Simulation summary

At the HSE06 hybrid DFT level, MgRuAgSi (F4̄3m) (remark: doubtful: it includes the strain energy of another functional's geometry) shows a formation energy per atom of -0.05 eV per atom.